{"compound": "alpha-Al2O3", "space_group": "R-3c", "system": "Hf_Al-H_i complex, charge +1, spin 1/2, about C1 symmetry, nucleus: Al with 6 O at 1.84 to 2.01 Å, 3.49 Å from the atom with the most spin", "method": "hybrid DFT (HSE06)", "remark": "this charge is never the stable one", "aluminum-27 nuclear quadrupole coupling eQV_zz/h [MHz]": 2.94, "η_EFG": 0.37, "spin density integrated over the atom's Voronoi cell [electrons]": 0.003, "atomic s spin population ρs (PAW sphere) [electrons]": 0.001, "spin-up minus spin-down p occupation in the atom's PAW sphere [electrons]": 0.001, "d-orbital spin population in the atom's PAW sphere [electrons]": 0.001}
{"compound": "wurtzite AlN", "system": "Mg_Al-S_N complex, charge +1, spin 1/2, about Cs symmetry, nucleus: Al with 4 N at 1.86 to 1.96 Å, 1.96 Å from the atom with the most spin", "method": "hybrid DFT (HSE06)", "aluminum-27 nuclear quadrupole coupling eQV_zz/h [MHz]": 10.9, "η_EFG": 0.23, "spin density integrated over the atom's Voronoi cell [electrons]": 0.003, "atomic s spin population ρs (PAW sphere) [electrons]": -0.003, "spin-up minus spin-down p occupation in the atom's PAW sphere [electrons]": -0.001, "d-orbital spin population in the atom's PAW sphere [electrons]": 0.005}